Computed values

[MACE-MPA-0 (machine-learned potential)] MgCd2Mn3Te6 [P4/mmm]: lowest optical phonon frequency at Γ (imaginary shown as negative) = 25.49 1/cm
[GFN1-xTB (tight binding)] Ga7BN8 [Pm]: lowest optical phonon frequency at Γ (imaginary shown as negative) = 103.2 1/cm
[spline MEAM (force field)] hexagonal diamond Si, +3.6% biaxial strain parallel to (0001): lowest optical phonon frequency at Γ (imaginary shown as negative) = 167.6 1/cm
[PET-OMat-S+D3(BJ) (machine-learned potential)] Ag2CeAs2 [P-3m1], -1.5% biaxial strain parallel to (10-10): lowest optical phonon frequency at Γ (imaginary shown as negative) = 79.79 1/cm
[PET-MAD-S 1.6 (machine-learned potential)] β-AlNi, +4.5% biaxial strain parallel to (111): lowest optical phonon frequency at Γ (imaginary shown as negative) = 239.0 1/cm
[PBEsol] YPb3 [Pm-3m]: lowest optical phonon frequency at Γ (imaginary shown as negative) = 67.89 1/cm
[SevenNet-l3i5 (machine-learned potential)] NbAs [I41md], +3.6% uniaxial strain along [001], other dimensions held: lowest optical phonon frequency at Γ (imaginary shown as negative) = 120.2 1/cm
[PBE] ordered Mg0.5Zn0.5O [P-4m2], (001) plane strained biaxially by +1%, remaining dimensions unchanged: lowest optical phonon frequency at Γ (imaginary shown as negative) = 182.8 1/cm
[LDA] L12 LiAl3, under uniaxial strain of -0.75% in the [111] direction: lowest optical phonon frequency at Γ (imaginary shown as negative) = 218.6 1/cm
[GFN1-xTB (tight binding)] WZrS4 [P-6m2] (remark: doubtful: it relaxed to a cell whose proportions differ from the given one's by over 8%): lowest optical phonon frequency at Γ (imaginary shown as negative) = 24.07 1/cm
[PBEsol] GaAl3N4 [P3m1], +0.8% uniaxial strain along [0001]: lowest optical phonon frequency at Γ (imaginary shown as negative) = 129.5 1/cm, average ε_∞ = 4.854, n_avg (long-wavelength limit, mean over directions) = 2.203, optical anisotropy Δn (n_e − n_o) = 0.050
[PBE+D3(BJ)] ordered MoSe0.5Te1.5 [P3m1]: lowest optical phonon frequency at Γ (imaginary shown as negative) = 30.89 1/cm
[PBEsol] Cd2PI [R3m], +1.5% biaxial strain parallel to (0001): lowest optical phonon frequency at Γ (imaginary shown as negative) = 33.62 1/cm
[optB88-vdW] 2H delafossite CuAlO2: lowest optical phonon frequency at Γ (imaginary shown as negative) = 73.58 1/cm
[r2SCAN] full-Heusler Co2FeSi (remark: doubtful): lowest optical phonon frequency at Γ (imaginary shown as negative) = 264.2 1/cm
[MACE-MPA-0+D3(BJ) (machine-learned potential)] monoclinic NiP2 [C2/c], +0.8% biaxial strain in the (100) plane: lowest optical phonon frequency at Γ (imaginary shown as negative) = 165.5 1/cm
[PET-OMat-S (machine-learned potential)] SrTiNi2Zn [Amm2]: lowest optical phonon frequency at Γ (imaginary shown as negative) = 70.96 1/cm
[LDA] InN: lowest optical phonon frequency at Γ (imaginary shown as negative) = 84.74 1/cm
[SevenNet-0 (machine-learned potential)] ordered Si1.5Ge1.5N4 [R3]: lowest optical phonon frequency at Γ (imaginary shown as negative) = 163.7 1/cm
[revPBE+D3] zinc-blende CdS [F-43m], +1.5% uniaxial strain along [111]: lowest optical phonon frequency at Γ (imaginary shown as negative) = 243.9 1/cm
[PBE] ScYBiAlO6 [R3]: lowest optical phonon frequency at Γ (imaginary shown as negative) = 110.9 1/cm
[SevenNet-0 (machine-learned potential)] SnSi3Ge4 [I-42m], +1.2% shear strain between [001] and [110]: lowest optical phonon frequency at Γ (imaginary shown as negative) = 85.43 1/cm
[PBE] InGaAlP3 [Imm2]: lowest optical phonon frequency at Γ (imaginary shown as negative) = 75.09 1/cm, average ε_∞ = 10.00, n_avg (long-wavelength limit, mean over directions) = 3.162
[PET-MAD-S 1.6 (machine-learned potential)] ordered ZrNbSi1.5Ge0.5 [Pm]: lowest optical phonon frequency at Γ (imaginary shown as negative) = 125.7 1/cm